DFT results

C1 Ga1 Ta2 (R-3m, rhombohedral) by PET-MAD-S 1.6 (machine-learned potential) → lowest zone-centre optic mode frequency (negative when imaginary) 96.99 1/cm
Mo3 V4 Zr1 (P4/mmm, tetragonal) by r²SCAN (remark: doubtful) → ρ$_{ab}$ (phonon-limited, 300 K) 32.93 micro-ohm cm, c-axis electron-phonon resistivity at 300 K 35.12 micro-ohm cm, λ 1.312, electron mean free path (EMFP) at 300 K 2.141 nm
Mg1 P2 Sn1 (I-42d, tetragonal) by r2SCANh → calculated band gap 2.25 eV
Cu1 Mg1 Pd1 Zn1 (F-43m, cubic) by PBEsol → elastic modulus C$_{44}$ 71.86 GPa, Drude plasma energy ħω_p averaged over directions 8.462 eV, ⟨ρλ⟩ (orientational average) 7.595 10⁻¹⁶ Ω m², polycrystalline Poisson's ratio ν (Hill average) 0.392